DFT results

crystal, space group, system, method, remark, highest Γ-point phonon frequency [cm^-1]
MoLi₂NaF₆, "R3̄, No. 148", -3% uniaxial strain along [0001], DFT (PBEsol), without LO-TO splitting, 532
orthorhombic potassium cyanide, "Pmmn, No. 59", -, r2SCAN meta-GGA, without LO-TO splitting, 2144
CuTlSSe, I212121, -, PET-MAD-S 1.6 (machine-learned potential), without LO-TO splitting, 282
Zr₂Se, "P6₃/mmc, No. 194", +1.5% biaxial strain in the (11-20) plane, HSE06 hybrid DFT, without LO-TO splitting, 238